Calculated properties

| crystal | system | functional | remark | a_iso(¹⁴N) [MHz] | ¹⁴N anisotropic hyperfine constant b (A∥ = a + 2b) [MHz] | C_Q(¹⁴N) [MHz] | net unpaired spin inside the atomic Voronoi polyhedron [electrons] |
|---|---|---|---|---|---|---|---|
| AlN | complex of C substituting for N and O substituting for N, charge -1, spin 1/2, about Cs symmetry, nucleus: N with 4 Al at 1.86 to 1.91 Å, 1.9 Å from the atom with the most spin, mean of 2 alike | PBEsol on HSE06 geometries | this charge is never the stable one | 27.6 | 1.46 | 0.36 | 0.046 |